## amorphous Ga2O3 (a-Ga2O3), Ga atom (bonded to 4 O and 1 H; to 4 O without the defect; 1.78 Å from the defect) at interstitial H (charge -1; as H on metal; nearest metals Ga at 1.6 Å, Ga at 1.8 Å, Ga at 2.8 Å, Ga at 2.9 Å and Ga at 3.0 Å)
HSE06 on r²SCAN geometries results
remark: such values missed their lab check; a learned potential made the glass; usually not the lowest form at this charge
⁷¹Ga C_Q: -21.7 MHz

## a-In-Ga-O (cation ratio In:Ga = 1:5), Ga atom (bonded to 4 O; 4.00 Å from the defect) at an O vacancy (charge +2; the missing O was bonded to 3 Ga; nearest metals Ga at 1.4 Å, Ga at 2.2 Å, Ga at 2.4 Å, Ga at 3.4 Å and Ga at 3.5 Å)
DFT-r2SCAN results
remark: such values missed their lab check; a learned potential made the glass; the structure isn't a minimum in HSE06; includes a lasting rearrangement of the glass
⁷¹Ga C_Q: 28.4 MHz
quadrupolar asymmetry: 0.37